Simulation summary

the aqueous cleavage of the B-N bond of B(OH)2-NHB(NH2)2 (a cluster model of boron nitride) by H3PO4 (3 additional explicit water molecules, 1 M etchant, associative mechanism) was studied in ωB97M-V/SMD//B3LYP-D4 (remark: this method missed its lab check), where its Gibbs free energy of association of the separated reactants into the reactant complex at 25 °C equals 4.2 kJ/mol, its relative Gibbs energy of TS1 (B-O formation, 25 °C, separated reactants taken as zero) equals 37.0 kJ/mol, its ΔG for forming the first intermediate, an adduct, from the separate reactants at 25 °C equals 23.9 kJ/mol, its Gibbs free energy of the second transition state (H transfer) relative to the separated reactants at 25 °C equals 33.7 kJ/mol, its relative Gibbs energy of the adduct INT2 (25 °C, separated reactants as zero) equals -0.2 kJ/mol and its ΔG(separated reactants → B-N cleavage TS3) at 25 °C equals 20.2 kJ/mol.

Within PBE0-D3(BJ)/SMD//B3LYP-D4, the aqueous cleavage of the P-O bond of PO(OH)2-OPO(OH)2 (a cluster model of phosphosilicate glass) by OH⁻ (3 further explicit waters, etchant at 1 mol/L, dissociative path) (remark: this method missed its lab check) is found to have a Gibbs free energy of association of the separated reactants into the reactant complex at 25 °C of -126.9 kJ/mol, a free-energy change at 25 °C from the separated reactants to the intermediate with the bond broken and the site left vacant of -12.0 kJ/mol and a ΔG of the product complex vs. separated reactants (25 °C) of -151.0 kJ/mol.

Within ωB97M-V/SMD//B3LYP-D4, the aqueous cleavage of the Si-Si bond of Si(OH)3-SiH2BH3⁻ (a cluster model of boron-doped silicon) by F⁻ (3 further explicit waters, etchant at 1 mol/L, associative path) (remark: this method missed its lab check; continuum solvation is poor at so high a charge) is found to have a Gibbs free energy of association of the separated reactants into the reactant complex at 25 °C of 26.7 kJ/mol, a relative Gibbs energy of TS1 (Si-F formation, 25 °C, separated reactants taken as zero) of 60.3 kJ/mol, a Gibbs free energy of the intermediate (adduct) relative to the separated reactants at 25 °C of 51.2 kJ/mol, a G_TS2 − ΣG(isolated reactants) at 25 °C (cleavage of the Si–Si bond and transfer of H) of 114.2 kJ/mol and a ΔG of the product complex vs. separated reactants (25 °C) of -81.7 kJ/mol.

Within ωB97M-V/SMD//B3LYP-D4, the scission of the Si-N bond of Si(OH)3-NHSi(OH)3 (a Si3N4 model cluster) by HF2⁻ in aqueous solution (3 additional explicit water molecules, 1 M etchant, associative mechanism) (remark: this method missed its lab check) is found to have a Gibbs free energy of association of the separated reactants into the reactant complex at 25 °C of -0.3 kJ/mol, a relative Gibbs energy of TS1 (Si-F formation, 25 °C, separated reactants taken as zero) of 44.3 kJ/mol, a Gibbs free energy of the intermediate (adduct) relative to the separated reactants at 25 °C of -15.3 kJ/mol, a Gibbs free energy of TS2 (Si–N bond cleavage) relative to the separated reactants at 25 °C of -6.2 kJ/mol and a ΔG of the product complex vs. separated reactants (25 °C) of -37.8 kJ/mol.

Within r²SCAN-D4/SMD//B3LYP-D4, Si-Si bond cleavage in SiH2F-SiH3 (a cluster model of silicon) by HF in aqueous solution (3 additional explicit water molecules, 1 M etchant, associative mechanism) (remark: this method missed its lab check) is found to have a Gibbs free energy of association of the separated reactants into the reactant complex at 25 °C of 25.5 kJ/mol, a relative Gibbs energy of TS1 (Si-F formation, 25 °C, separated reactants taken as zero) of 24.4 kJ/mol, a Gibbs free energy of the intermediate (adduct) relative to the separated reactants at 25 °C of 24.0 kJ/mol, a G_TS2 − ΣG(isolated reactants) at 25 °C (cleavage of the Si–Si bond and transfer of H) of 78.9 kJ/mol and a ΔG of the product complex vs. separated reactants (25 °C) of -90.2 kJ/mol.

the aqueous oxidation of the Si-Si bond of SiH(OH)-SiH2 in the ring SiH(OH)(SiH2)3 (a cluster model of amorphous silicon) by HO2⁻ (stepwise oxidation mechanism, 3 additional explicit waters, etchant concentration 1 mol/L) was studied in r²SCAN-D4/SMD//B3LYP-D4 (remark: this method missed its lab check), where its Gibbs free energy of association of the separated reactants into the reactant complex at 25 °C equals -16.6 kJ/mol, its relative Gibbs energy of TS1 (Si-O formation, 25 °C, separated reactants taken as zero) equals 10.0 kJ/mol, its Gibbs free energy of the intermediate (adduct) relative to the separated reactants at 25 °C equals -20.0 kJ/mol, its Gibbs free energy change from the separate reactants to transition state 2 (Si–O bond formation, Si–Si and O–O bond rupture, H transfer) at 25 °C equals -35.0 kJ/mol and its ΔG of the product complex vs. separated reactants (25 °C) equals -567.1 kJ/mol.

Within ωB97M-V/C-PCM//B3LYP-D4, the aqueous-phase Ge-Ge bond-breaking reaction of HF with GeH(GeH3)(SiH3)-GeH3 (a model compound for SiGe) (direct reaction in 1 M etchant without forming an adduct, 3 extra explicit solvent waters) (remark: this method missed its lab check) is found to have a Gibbs free energy of association of the separated reactants into the reactant complex at 25 °C of 41.1 kJ/mol, a ΔGTS vs. isolated reactants (Ge–F formation + Ge–Ge scission + 4 H transfers, T = 25 °C) of 177.8 kJ/mol and a ΔG of the product complex vs. separated reactants (25 °C) of 48.8 kJ/mol.

Within LC-ωPBE-D3(BJ)/SMD//B3LYP-D4, the attack of aqueous HO2⁻ on the Si model cluster Si(SiH3)(OH)2-SiH3 that splits the Si–Si bond while preserving the anion's O–O linkage (3 additional explicit water molecules, 1 M etchant, associative mechanism) (remark: this method missed its lab check) is found to have a Gibbs free energy of association of the separated reactants into the reactant complex at 25 °C of -12.4 kJ/mol, a relative Gibbs energy of TS1 (Si-O formation, 25 °C, separated reactants taken as zero) of 19.7 kJ/mol, a Gibbs free energy of the intermediate (adduct) relative to the separated reactants at 25 °C of 8.7 kJ/mol, a G_TS2 − ΣG(isolated reactants) at 25 °C (cleavage of the Si–Si bond and transfer of H) of 34.4 kJ/mol and a ΔG of the product complex vs. separated reactants (25 °C) of -93.9 kJ/mol.

HF attack on a Si(OSiH3)2(OCH3)-OSiH3 cluster representing SiO2 with Si–O bond rupture in aqueous medium (3 additional explicit water molecules, 1 M etchant, associative mechanism) was studied in LC-ωPBE-D3(BJ)/SMD//B3LYP-D4 (remark: this method missed its lab check), where its Gibbs free energy of association of the separated reactants into the reactant complex at 25 °C equals 32.0 kJ/mol, its activation free energy ΔG‡ from the isolated reactants to TS1 at 25 °C (H transfer with formation of the Si-F bond) equals 69.9 kJ/mol, its ΔG for forming the first intermediate, an adduct, from the separate reactants at 25 °C equals 54.0 kJ/mol, its relative Gibbs energy of the adduct INT2 (25 °C, separated reactants as zero) equals 49.2 kJ/mol and its ΔG of the product complex vs. separated reactants (25 °C) equals 31.4 kJ/mol.

Within r²SCAN-D4/SMD//B3LYP-D4, the splitting of the Zr–N bond of Zr(OH)3-NH2 (a molecular model of the oxidised surface of zirconium nitride) on reaction with HF in water (with 3 extra explicit water molecules and 1 M etchant, route where the new group first attaches to the metal) (remark: this method missed its lab check; includes the metal's uptake of water; the metal may hold too few waters) is found to have a Gibbs free energy of association of the separated reactants into the reactant complex at 25 °C of -108.1 kJ/mol, a relative Gibbs energy of TS1 (Zr-F formation, 25 °C, separated reactants taken as zero) of -70.7 kJ/mol, a ΔG(separated reactants → intermediate) at 25 °C, with the bond still intact and a new ligand other than water on the metal of -139.5 kJ/mol, a Gibbs free energy of TS2 (Zr–N bond cleavage) relative to the separated reactants at 25 °C of -94.3 kJ/mol and a ΔG of the product complex vs. separated reactants (25 °C) of -133.6 kJ/mol.

Within r²SCAN-D4/SMD//B3LYP-D4, the aqueous cleavage of the Si-Si bond of Si(SiH3)2(OH)-SiH3 (a cluster model of silicon) by water (helped by HF) (3 further explicit waters, etchant at 1 mol/L, associative path) (remark: this method missed its lab check) is found to have a Gibbs free energy of association of the separated reactants into the reactant complex at 25 °C of 15.9 kJ/mol, an activation free energy ΔG‡ from the isolated reactants to TS1 at 25 °C (H transfer with formation of the Si-O bond) of 99.7 kJ/mol, a Gibbs free energy of the intermediate (adduct) relative to the separated reactants at 25 °C of 85.0 kJ/mol, a Gibbs energy at 25 °C of the second activated complex (Si–Si bond scission and 2 hydrogen transfers) taking the separated reactants as zero of 122.5 kJ/mol and a ΔG of the product complex vs. separated reactants (25 °C) of -53.0 kJ/mol.

Within r²SCAN-D4/SMD//B3LYP-D4, the bond-cleaving attack of water, assisted by H3PO4, on the Si–N bond of the SiON cluster model Si(OSiH3)(NH2)2-NHSiH3 in the aqueous phase (3 additional explicit water molecules, 1 M etchant, associative mechanism) (remark: this method missed its lab check) is found to have a Gibbs free energy of association of the separated reactants into the reactant complex at 25 °C of -3.6 kJ/mol, a ΔG for forming the first intermediate, an adduct, from the separate reactants at 25 °C of -24.0 kJ/mol, a TS2 free energy vs. free reactants (2 H transfers, 25 °C) of -23.2 kJ/mol, a relative Gibbs energy of the adduct INT2 (25 °C, separated reactants as zero) of -54.7 kJ/mol, a ΔG‡ for Si-O bond formation via TS3 measured from the separated reactants at 25 °C of -6.6 kJ/mol and a G(INT3, adduct) − G(separated reactants) at 25 °C of -43.4 kJ/mol.

the aqueous cleavage of the Si-N bond of Si(NH2)3-NHSiH3 (a cluster model of silicon nitride) by NH2OH (by its O) (3 additional explicit water molecules, 1 M etchant, associative mechanism) was studied in ωB97M-V/C-PCM//B3LYP-D4 (remark: this method missed its lab check), where its Gibbs free energy of association of the separated reactants into the reactant complex at 25 °C equals 30.1 kJ/mol, its activation free energy ΔG‡ from the isolated reactants to TS1 at 25 °C (H transfer with formation of the Si-O bond) equals 88.1 kJ/mol, its ΔG for forming the first intermediate, an adduct, from the separate reactants at 25 °C equals 19.6 kJ/mol, its relative Gibbs energy of the adduct INT2 (25 °C, separated reactants as zero) equals 72.1 kJ/mol, its G_rel of the 3rd TS (Si–N bond scission with H transfer, T = 25 °C, zero at isolated reactants) equals 78.7 kJ/mol and its ΔG of the product complex vs. separated reactants (25 °C) equals -11.2 kJ/mol.

Within r²SCAN-D4/SMD//B3LYP-D4, the aqueous GeH(GeH3)2-SiH3 + OH⁻ reaction (Ge–Si cleavage, SiGe cluster model) (direct reaction in 1 M etchant without forming an adduct, 3 extra explicit solvent waters) (remark: this method missed its lab check) is found to have a Gibbs free energy of association of the separated reactants into the reactant complex at 25 °C of 32.2 kJ/mol, a Gibbs energy with respect to the infinitely separated reactants of the intermediate with the bond cleaved and a new group attached to the centre at 25 °C of 113.4 kJ/mol, a Gibbs free energy of the second transition state (H transfer) relative to the separated reactants at 25 °C of 112.2 kJ/mol and a ΔG of the product complex vs. separated reactants (25 °C) of 30.1 kJ/mol.

Within ωB97M-V/SMD//B3LYP-D4, the aqueous cleavage of the Ge-S bond of GeH2(OH)-SGeH3 (a cluster model of GeS2) by acid hydrolysis with H3O⁺ (3 further explicit waters, etchant at 1 mol/L, direct path with no adduct) (remark: this method missed its lab check; probably too high, as the hydronium must stay beside the bond) is found to have a Gibbs free energy of association of the separated reactants into the reactant complex at 25 °C of 28.8 kJ/mol, a Gibbs free energy of the transition state (Ge–O formation, Ge–S cleavage, 2 H transfers) relative to the separated reactants at 25 °C of 104.6 kJ/mol and a ΔG of the product complex vs. separated reactants (25 °C) of 52.4 kJ/mol.

Within PBE0-D3(BJ)/SMD//B3LYP-D4, the splitting of the germanium–oxygen bond in GeH3-OH by an F⁻ ion in water (3 additional explicit water molecules, 1 M etchant, associative mechanism) (remark: this method missed its lab check) is found to have a Gibbs free energy of association of the separated reactants into the reactant complex at 25 °C of 25.3 kJ/mol, a Gibbs free energy of the intermediate (adduct) relative to the separated reactants at 25 °C of 41.9 kJ/mol and a ΔG of the product complex vs. separated reactants (25 °C) of 42.1 kJ/mol.

Within DLPNO-CCSD(T)/CBS//B3LYP-D4 plus ωB97M-V/SMD solvation, HF2⁻ attack on cluster-modeled low-k organosilicate (Si(CH3)2(OH)-OH) in water with Si-O bond rupture (3 additional explicit water molecules, 1 M etchant, associative mechanism) (remark: this method missed its lab check) is found to have a Gibbs free energy of association of the separated reactants into the reactant complex at 25 °C of 18.3 kJ/mol, an activation free energy ΔG‡ from the isolated reactants to TS1 at 25 °C (H transfer with formation of the Si-F bond) of 65.4 kJ/mol, a Gibbs free energy of the intermediate (adduct) relative to the separated reactants at 25 °C of 48.4 kJ/mol, a Gibbs free energy of TS2 (Si–O bond cleavage) relative to the separated reactants at 25 °C of 50.2 kJ/mol and a ΔG of the product complex vs. separated reactants (25 °C) of 7.1 kJ/mol.

Within PBE0-D3(BJ)/SMD//B3LYP-D4, Si-N bond breaking by H2O (aqueous, Si3N4 cluster model Si(OH)3-N(SiH3)2) (associative reaction in pure water with 3 more waters included explicitly) (remark: this method missed its lab check) is found to have a Gibbs free energy of association of the separated reactants into the reactant complex at 25 °C of 3.8 kJ/mol, a ΔG for forming the first intermediate, an adduct, from the separate reactants at 25 °C of 93.4 kJ/mol, a Gibbs free energy of the second transition state (H transfer) relative to the separated reactants at 25 °C of 94.8 kJ/mol, a relative Gibbs energy of the adduct INT2 (25 °C, separated reactants as zero) of 53.5 kJ/mol, a ΔG(separated reactants → Si-N cleavage TS3) at 25 °C of 56.1 kJ/mol and a ΔG of the product complex vs. separated reactants (25 °C) of -14.4 kJ/mol.

the aqueous cleavage of the Si-O bond of Si((CH2)3NH2)(OH)2-OSiH3 (a cluster model of a low-k film or a silane's monolayer) by F⁻ (3 additional explicit water molecules, 1 M etchant, associative mechanism) was studied in r²SCAN-D4/SMD//B3LYP-D4 (remark: this method missed its lab check), where its Gibbs free energy of association of the separated reactants into the reactant complex at 25 °C equals 12.6 kJ/mol, its relative Gibbs energy of TS1 (Si-F formation, 25 °C, separated reactants taken as zero) equals 54.9 kJ/mol, its Gibbs free energy of the intermediate (adduct) relative to the separated reactants at 25 °C equals 48.1 kJ/mol, its Gibbs free energy of TS2 (Si–O bond cleavage) relative to the separated reactants at 25 °C equals 67.5 kJ/mol and its ΔG of the product complex vs. separated reactants (25 °C) equals 24.7 kJ/mol.

Within r²SCAN-D4/SMD//B3LYP-D4, nucleophilic attack by F⁻(aq) on the SiON model cluster Si(NHSiH3)(OSiH3)(OH)-NHSiH3 with rupture of the Si–N bond (3 additional explicit water molecules, 1 M etchant, associative mechanism) (remark: this method missed its lab check) is found to have a Gibbs free energy of association of the separated reactants into the reactant complex at 25 °C of 15.2 kJ/mol, a relative Gibbs energy of TS1 (Si-F formation, 25 °C, separated reactants taken as zero) of 37.3 kJ/mol, a ΔG for forming the first intermediate, an adduct, from the separate reactants at 25 °C of 17.6 kJ/mol, a Gibbs free energy of the second transition state (H transfer) relative to the separated reactants at 25 °C of 50.8 kJ/mol, a relative Gibbs energy of the adduct INT2 (25 °C, separated reactants as zero) of 48.9 kJ/mol and a G_rel of the 3rd TS (Si–N bond scission with H transfer, T = 25 °C, zero at isolated reactants) of 46.4 kJ/mol.

Within ωB97M-V/C-PCM//B3LYP-D4, the wet-etch reaction in which aqueous OH⁻ breaks the Si-Si bond of silicon modeled as a Si(OH)3-SiH3 cluster (2 additional explicit water molecules, 1 M etchant, associative mechanism) (remark: this method missed its lab check) is found to have a Gibbs free energy of association of the separated reactants into the reactant complex at 25 °C of -32.0 kJ/mol, an activation free energy ΔG‡ from the isolated reactants to TS1 at 25 °C (H transfer with formation of the Si-O bond) of 11.7 kJ/mol, a ΔG for forming the first intermediate, an adduct, from the separate reactants at 25 °C of -7.2 kJ/mol, a ΔG(TS2, Si–Si cleavage) vs. separated reactants at 25 °C of -10.6 kJ/mol, a ΔG(separated reactants → Int2) at 25 °C, with the bond cleaved and a new substituent on the central atom of -49.4 kJ/mol and a G_rel of the 3rd TS (H transfer, T = 25 °C, zero at separated reactants) of -43.6 kJ/mol.

the aqueous cleavage of the Si-H bond of Si(GeH3)F2-H (a cluster model of SiGe) by OH⁻ (3 further explicit waters, etchant at 1 mol/L, associative path) was studied in r²SCAN-D4/SMD//B3LYP-D4 (remark: this method missed its lab check), where its Gibbs free energy of association of the separated reactants into the reactant complex at 25 °C equals 32.2 kJ/mol, its ΔG for forming the first intermediate, an adduct, from the separate reactants at 25 °C equals -54.9 kJ/mol, its Gibbs free energy of TS2 (Si–H bond cleavage) relative to the separated reactants at 25 °C equals 7.2 kJ/mol, its ΔG(separated reactants → Int2) at 25 °C, with the bond cleaved and a new substituent on the central atom equals 1.7 kJ/mol and its ΔG of the product complex vs. separated reactants (25 °C) equals -144.5 kJ/mol.

HCl attack on a Hf(OH)3-OHf(OH)3 cluster representing HfO2 with Hf–O bond rupture in aqueous medium (3 additional explicit water molecules, 1 M preassociated etchant, incoming ligand binds to the metal first) was studied in ωB97M-V/SMD//B3LYP-D4 (remark: this method missed its lab check; includes the metal's uptake of water; the metal may hold too few waters; forms with a further bridge, which can be much lower, were left out), where its Gibbs free energy of association of the separated reactants into the reactant complex at 25 °C equals -118.6 kJ/mol, its relative Gibbs energy of TS1 (Hf-Cl formation, 25 °C, separated reactants taken as zero) equals -107.7 kJ/mol, its ΔG(separated reactants → intermediate) at 25 °C, with the bond still intact and a new ligand other than water on the metal equals -147.6 kJ/mol, its Gibbs free energy of TS2 (Hf–O bond cleavage) relative to the separated reactants at 25 °C equals -90.5 kJ/mol and its ΔG of the product complex vs. separated reactants (25 °C) equals -98.2 kJ/mol.

Within r²SCAN-D4/SMD//B3LYP-D4, Ge–Si bond oxidation in Ge(SiH3)(OH)2-SiH3 (SiGe model cluster) by aqueous HO2⁻ (stepwise oxidation mechanism, 6 additional explicit waters, etchant concentration 1 mol/L) (remark: this method missed its lab check) is found to have a Gibbs free energy of association of the separated reactants into the reactant complex at 25 °C of 3.4 kJ/mol, a relative Gibbs energy of TS1 (Si-O formation, 25 °C, separated reactants taken as zero) of 15.5 kJ/mol, a relative Gibbs energy of the intermediate (bond unbroken, 25 °C, separated reactants = 0) of 6.3 kJ/mol, a Gibbs energy of the second transition state relative to the separated reactants (Ge-O forms, Ge-Si breaks, O-O breaks and H transfer, 25 °C) of 5.6 kJ/mol and a ΔG of the product complex vs. separated reactants (25 °C) of -453.7 kJ/mol.